First-principles data

Zr4CdAlC2 (space group P-6m2), -1.5% biaxial strain in the (0001) plane
functional: PET-OMAD-S (machine-learned potential)
atomic volume: 17.0 Å3/atom